According to HSE06+D3, trigonal Mg12Ga14Sn2Se21S14 (No. 147) has a calculated energy gap including spin-orbit interaction of 0.75 eV, a theoretical density of 4.40 g/cc and a decomposition energy (negative if stable) of 38 meV/atom.
At the DFT-HSE06 level, triclinic PbGa8Ti7O28 (No. 1) shows a calculated energy gap including spin-orbit interaction of 4.14 eV, a theoretical density of 4.51 g/cc and a decomposition energy (negative if stable) of 98 meV/atom.
At the DFT-HSE06 level, triclinic Ti8Ge15WO48 (No. 1) shows a calculated energy gap including spin-orbit interaction of 1.64 eV, a theoretical density of 4.29 g/cc and a decomposition energy (negative if stable) of 48 meV/atom.
According to DFT-HSE06, monoclinic Li3Hf9Ni3Pd5PtAl3Sn6 (No. 8) has a calculated energy gap including spin-orbit interaction of 0.61 eV.
At the DFT-HSE06 level, rhombohedral MgPdAl6V8O32 (No. 146) shows a calculated energy gap including spin-orbit interaction of 3.16 eV.
According to DFT-HSE06, tetragonal CdZn19Sn20N40 (No. 81) has a calculated energy gap including spin-orbit interaction of 1.22 eV, a theoretical density of 6.57 g/cc and a decomposition energy (negative if stable) of 50 meV/atom.
According to r2SCANh, Sr15SnW8O40 (P1) has a calculated energy gap including spin-orbit interaction of 3.29 eV, a theoretical density of 6.64 g/cc and a decomposition energy (negative if stable) of 29 meV/atom.
According to HSE06+D3, CuAs11S12Br12 (P1) has a calculated energy gap including spin-orbit interaction of 0.94 eV, a theoretical density of 4.24 g/cc and a decomposition energy (negative if stable) of 57 meV/atom.
At the DFT-HSE06 level, tetragonal BiV4O8(AsO4)3 (No. 81) shows a calculated energy gap including spin-orbit interaction of 2.64 eV.
At the DFT-HSE06 level, orthorhombic RhSn12Ge3O31Cl (No. 42) shows a calculated energy gap including spin-orbit interaction of 1.78 eV, a theoretical density of 6.76 g/cc and a decomposition energy (negative if stable) of 85 meV/atom.
When LaNb3O9 (perovskite) is measured, the band gap is 3.22 eV. According to DFT-HSE06, monoclinic LaNb3O9 (No. 12) has a calculated energy gap including spin-orbit interaction of 3.24 eV.
At the DFT-HSE06 level, monoclinic Ag15CuBe8Ge8O32 (No. 5) shows a calculated energy gap including spin-orbit interaction of 1.60 eV, a theoretical density of 6.27 g/cc and a decomposition energy (negative if stable) of 43 meV/atom.
At the DFT-HSE06 level, triclinic La12CrMo11N36 (No. 1) shows a calculated energy gap including spin-orbit interaction of 2.83 eV.
According to r2SCANh, rhombohedral Ag4Mg3TeO8 (No. 166) has a calculated energy gap including spin-orbit interaction of 1.63 eV, a theoretical density of 6.19 g/cc and a decomposition energy (negative if stable) of 19 meV/atom.
According to DFT-HSE06, CuMg30GaV16O72 (P3) has a calculated energy gap including spin-orbit interaction of 2.03 eV.
At the DFT-HSE06 level, PdHf18Sn5O48 (C2) shows a calculated energy gap including spin-orbit interaction of 3.54 eV.